DFT results

Formula; Case; Theory; Remark; Result
O vacancy whose neighbors include 2 N in place of 2 O, near the interface of a-SiO2 on a-InGaZnO4; 1.6 Å into the amorphous SiO2 from interface 1; HSE06; "one site in one model; includes a wider rearrangement of the stack; this method missed its lab check"; "Fermi level above the amorphous InGaZnO4 VBM at which charge states +3 and +1 have equal formation energy 1.95 eV; Fermi level above the amorphous InGaZnO4 VBM at which charge states +1 and 0 have equal formation energy 2.17 eV"
C replacing O, plus added F, near the interface of an amorphous Al2O3 layer on amorphous InGaZnO4; 1.2 Å into the amorphous InGaZnO4 from interface 1; HSE06; "one site in one model; one charge is only metastable; the glass itself may hold the carrier; the defect moves or rebonds away from this site; includes a wider rearrangement of the stack; its depth differs with its charge; this method missed its lab check"; Fermi level above the amorphous InGaZnO4 VBM at which charge states +1 and 0 have equal formation energy 2.93 eV